Crystal & Symmetry & System & Functional & Result \\
\hline
tetragonal ZrNiGe₂ (zirconium nickel germanide) & P4/nmm & - & MACE-MPA-0 (machine-learned potential) & elastic modulus C44 93.00 GPa; Poisson's ratio (Voigt–Reuss–Hill average) 0.245; longitudinal sound velocity v_l (polycrystalline) 5.324 km s⁻¹; transverse elastic wave velocity in the polycrystal 3.093 km s⁻¹; θ_D^el 402.3 K \\
cubic Cu₆MnO₈ (copper manganese oxide) & Fm-3m & - & vdW-DF2 & theoretical electronic band gap 0.00 eV \\
Sr2CaPBi & P4/mmm & - & SOGGA & elastic modulus C44 18.09 GPa; Poisson's ratio (Voigt–Reuss–Hill average) 0.213; longitudinal sound velocity v_l (polycrystalline) 3.978 km s⁻¹; transverse elastic wave velocity in the polycrystal 2.401 km s⁻¹; θ_D^el 242.4 K \\
In7GaTe3Se5 & P3m1 & - & rev-vdW-DF2 & formation energy -0.39 eV per atom \\
monoclinic oxygen (O) & C2/m & - & RS-DDH & theoretical electronic band gap 2.85 eV \\
α-vanadium pentoxide & - & - & rSCAN & electron band mass 2.73 m_0 \\
orthorhombic Zr₂TiV₆Mn₃ intermetallic & Immm & -0.5% [001] uniaxial strain & r2SCAN meta-GGA & density of states N(E) averaged over approximately E_F ± 0.4 eV 0.981 states/eV per atom; strain energy per atom 0.204 meV atom⁻¹; σ_uniaxial (tensile > 0) -1.112 GPa \\
orthorhombic Sn₂N₂BrI & Pmm2 & - & rev-vdW-DF2 & electron band mass 0.15 m_0 \\